Simulation summary

## CrAgLi₂F₈ (space group Cmmm)
r2SCAN+U results
mh* along a: 1.4 m_e
effective mass of holes in the c direction: 1.9 m_e

## PdNiLa₂N (space group P4/mmm)
r2SCAN results
ρλ product along the least favorable axis: 17.9 ×10⁻¹⁶ Ω m²
degree of spin polarization of the current: 25 %

## Pu₂CsBr₅ (space group Immm)
HSE06 results
theoretical Eg^dir: 1.20 eV

## Al₃Ba₈ (space group P1̄)
r2SCAN results
occupation n_5p per Ba atom: 6.0
barycentre of the filled part of the Ba 5p band referenced to the Fermi energy: -14.47 eV
occupation n_3p per Al atom: 3.5
barycentre of the filled part of the Al 3p band referenced to the Fermi energy: -0.81 eV